At the r2SCAN level, the (101) surface of NbO2 (I41/a) (ending in 2 O over 2 O and Nb) shows a tensile surface stress averaged over directions of -0.7 N/m.
According to r2SCAN, the (112) surface of La2MoO6 (I41/acd) (ending in O over 2 La) has a tensile surface stress averaged over directions of 0.0 N/m.
At the r²SCAN+rVV10 level, the (110) surface of BaSb3 (C2/m) (ending in Sb over Ba) shows a tensile surface stress averaged over directions of 0.1 N/m.
At the r2SCAN level, the Pt2DyGe2 (100) surface (#129) (top layer Pt2DyGe2, then Pt2DyGe2) shows a tensile surface stress averaged over directions of 2.1 N/m.
At the r²SCAN+rVV10 level, the (101) facet of GeTe2 (germanium ditelluride) (#122) (top layer a half-occupied layer of Te, then Te and Ge) shows a tensile surface stress averaged over directions of 0.7 N/m.
According to r2SCAN, the (100) surface of MgZn7Se8 (F-43m) (ending in half a plane of Zn over 4 Se) has a tensile surface stress averaged over directions of -0.3 N/m.
According to r2SCAN, the alpha-tantalum hemicarbide (0001) surface (#164) (top layer Ta, then C) has a tensile surface stress averaged over directions of 2.8 N/m.
According to r2SCAN, the Fe3B4 (112) surface (#71) (top layer B, then FeB) has a tensile surface stress averaged over directions of 4.4 N/m.
According to r²SCAN+rVV10, the CoC4N2H4Cl2 (021) surface (#65) (top layer 2 H, then C2Cl) has a tensile surface stress averaged over directions of 0.2 N/m.
At the r2SCAN level, the (101) surface of Cd2OS (I-42d) (ending in half a plane of Cd over S) shows a tensile surface stress averaged over directions of 1.3 N/m.
At the r2SCAN level, the MnVAs (110) surface (#129) (top layer a half-occupied layer of V, then MnAs) shows a tensile surface stress averaged over directions of 1.0 N/m.
According to r2SCAN, the Zn3Tb (100) surface (#62) (top layer TbZn, then Zn) has a tensile surface stress averaged over directions of 1.7 N/m.
According to r2SCAN, the (001) surface of BaPdIn2 (Cmcm) (ending in In over BaPd) has a tensile surface stress averaged over directions of 0.4 N/m.
At the r2SCAN level, the Ti4FeS8 (20-1) surface (#12) (top layer a half-occupied layer of Fe, then 4 S) shows a tensile surface stress averaged over directions of -0.5 N/m.
According to r2SCAN, the GaMnFe2 (111) surface (#123) (top layer GaMnFe2, then GaMnFe2) has a tensile surface stress averaged over directions of 1.1 N/m.
At the r2SCAN level, the (100) surface of half-Heusler ScNiBi (F-43m) (ending in half a plane of Ni over ScBi) shows a tensile surface stress averaged over directions of 0.4 N/m.
According to r2SCAN, the GaNiGe (100) surface (#216) (top layer a half-occupied layer of Ni, then GaGe) has a tensile surface stress averaged over directions of 0.4 N/m.
According to r2SCAN, the Ta5N6 (10-10) surface (#193) (top layer a half-occupied layer of TaN2, then Ta2N2) has a tensile surface stress averaged over directions of 1.0 N/m.
According to r2SCAN, the Zn2Sr2As3 (111) surface (#12) (top layer Sr, then Zn) has a tensile surface stress averaged over directions of 0.2 N/m.
At the r2SCAN level, the HfBiSbO6 (10-10) surface (#163) (top layer a half-occupied layer of Bi2O4, then HfSb) shows a tensile surface stress averaged over directions of -0.2 N/m.
At the r²SCAN+rVV10 level, the CuLaSrSe3 (130) surface (#63) (top layer Cu, then SrSe) shows a tensile surface stress averaged over directions of 0.7 N/m.
At the r2SCAN level, the (001) surface of ErNiSn (Pnma) (ending in Er over NiSn) shows a tensile surface stress averaged over directions of 2.0 N/m.
At the r2SCAN level, the AgPd2Ca2 (011) surface (#71) (top layer a half-occupied layer of Ag, then Pd) shows a tensile surface stress averaged over directions of 0.8 N/m.
According to r²SCAN+rVV10, the (101) surface of PrTeCl (P4/nmm) (ending in Te over Cl) (remark: 4f levels left out) has a tensile surface stress averaged over directions of 1.7 N/m.